DFT results

amorphous SiO2 with 4.1 OH per nm², reaction O-H* + MoCl5 → O-MoCl4* + HCl at a full inhibitor layer of tris(dimethylamino)(methyl)silane (bound by SiMe(NMe2)3 + H* → SiC5H15N2* + C2H7N; 1.4 per nm²), less one molecule per cell,, 1.45 nm² cell, gas at 10 Pa | transition-state theory on rev-vdW-DF2//r²SCAN+rVV10 (remark: not checked against measurements; one patch of a glass that a learned potential made; the slab has a lower form; with estimated vibrations) | log10 of the net rate per site in s⁻¹, ignoring competing reactions (250 °C): 2.4 | log10 of the net rate per site in s⁻¹, ignoring competing reactions (400 °C): 1.6 | log10 of the net rate per site in s⁻¹, ignoring competing reactions (550 °C): 1.1
amorphous Si3N4 with 4.3 NH2 and 4.3 NH per nm², carrying the product of Ru(chd)(CO)3 → Ru(chd)(CO)2* + CO, reaction Ru(chd)(CO)2* + H2 → Ru(chd)(CO)(H2)* + CO (with the co-reactant's H-H bond parted), 1.16 nm² supercell, gas pressure 10 Pa | transition-state theory on ωB97M-V//r²SCAN+rVV10 (remark: not checked against measurements; a lower path may exist; its edge-sharing tetrahedra may be unusually reactive; one patch of a glass that a learned potential made; the slab has a lower form; with estimated vibrations) | log10 of the net rate per site in s⁻¹, ignoring competing reactions (150 °C): -13.6 | log10 of the net rate per site in s⁻¹, ignoring competing reactions (250 °C): -10.3 | log10 of the net rate per site in s⁻¹, ignoring competing reactions (350 °C): -8.0 | log10 of the net rate per site in s⁻¹, ignoring competing reactions (450 °C): -6.4
clean (0001) facet of Ru, reaction Ti(NMe2)4 → C8H23N4Ti* + H* (by C-H scission; Ti(NMe2)4 = tetrakis(dimethylamido)titanium) at a full inhibitor layer of aniline (bound by aniline → C6H6N* + ½ H2; 1.9 per nm²), less one molecule per cell,, 1.57 nm² supercell, gas pressure 10 Pa | transition-state theory on optB88-vdW//r²SCAN+rVV10 (remark: not checked against measurements; with estimated vibrations) | log10 of the net rate per site in s⁻¹, ignoring competing reactions (150 °C): 4.2 | log10 of the net rate per site in s⁻¹, ignoring competing reactions (250 °C): 4.2 | log10 of the net rate per site in s⁻¹, ignoring competing reactions (350 °C): 4.1
amorphous Si2N2O substrate exposing 1.7 NH2, 3.4 OH and 3.4 NH sites per square nanometer, reaction OH* + BuSH → SBu* + H2O (BuSH = butanethiol), 1.18 nm² supercell, gas pressure 10 Pa | transition-state theory on rev-vdW-DF2//r²SCAN+rVV10 (remark: this method missed its lab check on sticking probabilities; its edge-sharing tetrahedra may be unusually reactive; one patch of a glass that a learned potential made; the slab has a lower form; with estimated vibrations) | log10 of the net rate per site in s⁻¹, ignoring competing reactions (150 °C): -12.7 | log10 of the net rate per site in s⁻¹, ignoring competing reactions (250 °C): -10.5 | log10 of the net rate per site in s⁻¹, ignoring competing reactions (350 °C): -9.1 | log10 of the net rate per site in s⁻¹, ignoring competing reactions (450 °C): -8.0
a-Ta2O5 slab with 4.7 surface OH per nm², reaction C4H12NOSi* + H2O → C4H13NOSi + OH* at a full inhibitor layer of bis(dimethylamino)dimethylsilane (bound by SiMe2(NMe2)2 + H* → SiC4H12N* + C2H7N; 3.1 per nm²), 1.27 nm² supercell, gas pressure 10 Pa | transition-state theory on optB88-vdW//r²SCAN+rVV10 (remark: r2SCAN+rVV10 missed its lab check on layers' densities and losses; a lower path may exist; one patch of a glass that a learned potential made; the loss may only thin the layer; the products lie above the transition state; the slab has a lower form) | log10 of the net rate per site in s⁻¹, ignoring competing reactions (150 °C): -7.6 | log10 of the net rate per site in s⁻¹, ignoring competing reactions (250 °C): -4.6 | log10 of the net rate per site in s⁻¹, ignoring competing reactions (350 °C): -2.6 | log10 of the net rate per site in s⁻¹, ignoring competing reactions (450 °C): -1.2
amorphous HfO2 with 6.7 OH per nm², reaction Ru(tmm)(CO)3 → Ru(tmm)(CO)2* + CO (Ru(tmm)(CO)3 = tricarbonyl(trimethylenemethane)ruthenium) at a full inhibitor layer of butanethiol (bound by BuSH + OH* → C4H9S* + H2O; 3.3 per nm²), less one molecule per cell,, 1.19 nm² cell, gas at 10 Pa | transition-state theory on ωB97M-V//r²SCAN+rVV10 (remark: not checked against measurements; a higher saddle may lie on the way; a spectator ligand has slipped on or left its metal; an unconfirmed saddle; one patch of a glass that a learned potential made; the separated products may be too high; with estimated vibrations) | log10 of the net rate per site in s⁻¹, ignoring competing reactions (150 °C): -10.8
clean (110) facet of W, reaction MoCl5 → MoCl4* + Cl* at a full inhibitor layer of benzotriazole (bound by benzotriazole → C6H5N3*; 2.0 per nm²), 1.48 nm² supercell, gas pressure 10 Pa | transition-state theory on optB88-vdW//r²SCAN+rVV10 (remark: not checked against measurements; an unconfirmed saddle; the inhibitors move aside, over an unknown barrier; with estimated vibrations) | log10 of the net rate per site in s⁻¹, ignoring competing reactions (250 °C): 4.1 | log10 of the net rate per site in s⁻¹, ignoring competing reactions (400 °C): 4.1 | log10 of the net rate per site in s⁻¹, ignoring competing reactions (550 °C): 4.0
a-Al2O3 slab with 7.2 surface OH per nm², reaction O-H* + Ru(tmm)(CO)3 → O-Ru(CO)3(tmm·H)* (Ru(tmm)(CO)3 = tricarbonyl(trimethylenemethane)ruthenium) at a full inhibitor layer of acetic acid (bound by AcOH + OH* → C2H3O2* + H2O; 5.4 per nm²), less one molecule per cell,, 1.11 nm² supercell, gas pressure 10 Pa | transition-state theory on ωB97M-V//r²SCAN+rVV10 (remark: not checked against measurements; one patch of a glass that a learned potential made; the product can fall back, so it assumes a further step that takes 1 s; the reference layer relaxed to a lower form; the slab has a lower form; with estimated vibrations) | log10 of the net rate per site in s⁻¹, ignoring competing reactions (150 °C): -22.0 | log10 of the net rate per site in s⁻¹, ignoring competing reactions (250 °C): -20.5 | log10 of the net rate per site in s⁻¹, ignoring competing reactions (350 °C): -19.4
bare TiN(100), reaction [C2H3O2]* + Ru(C6H6)(chd) → [C2H3O2]Ru(C6H6)* + chd (Ru(C6H6)(chd) = (benzene)(1,3-cyclohexadiene)ruthenium) at a full inhibitor layer of acetic acid (bound by AcOH → C2H3O2* + ½ H2; 5.6 per nm²), less one molecule per cell,, 1.78 nm² cell, gas at 10 Pa | transition-state theory on rev-vdW-DF2//r²SCAN+rVV10 (remark: not checked against measurements; from a constrained structure, not a true saddle; its electronic state is in doubt; the final products' energy is unknown; with estimated vibrations) | log10 of the net rate per site in s⁻¹, ignoring competing reactions (150 °C): -41.2 | log10 of the net rate per site in s⁻¹, ignoring competing reactions (250 °C): -33.6 | log10 of the net rate per site in s⁻¹, ignoring competing reactions (350 °C): -28.3
clean (111) facet of Cu, reaction Ru(EtCp)2 → C14H17Ru* + H* (by C-H scission; Ru(EtCp)2 = bis(ethylcyclopentadienyl)ruthenium) at a full inhibitor layer of ethanol (bound by EtOH → C2H5O* + ½ H2; 4.7 per nm²), 1.48 nm² supercell, gas pressure 10 Pa | transition-state theory on r²SCAN+rVV10 (remark: not checked against measurements; an unconfirmed saddle; assumes that the H is carried off; the inhibitors move aside, over an unknown barrier; with estimated vibrations) | log10 of the net rate per site in s⁻¹, ignoring competing reactions (150 °C): -11.4 | log10 of the net rate per site in s⁻¹, ignoring competing reactions (250 °C): -9.4 | log10 of the net rate per site in s⁻¹, ignoring competing reactions (350 °C): -7.9
clean (110) facet of Mo, reaction [C4H9O3P]H* + Ru(EtCp)2 → [C4H9O3P]Ru(EtCp)* + EtCpH (Ru(EtCp)2 = bis(ethylcyclopentadienyl)ruthenium) at a full inhibitor layer of butylphosphonic acid (bound by BuPO3H2 → PC4H10O3* + ½ H2; 5.9 per nm²), 1.54 nm² supercell, gas pressure 10 Pa | transition-state theory on rev-vdW-DF2//r²SCAN+rVV10 (remark: not checked against measurements; a structure isn't fully relaxed; from a constrained structure, not a true saddle; the final products' energy is unknown; with estimated vibrations) | log10 of the net rate per site in s⁻¹, ignoring competing reactions (150 °C): -90.7 | log10 of the net rate per site in s⁻¹, ignoring competing reactions (250 °C): -73.7 | log10 of the net rate per site in s⁻¹, ignoring competing reactions (350 °C): -62.1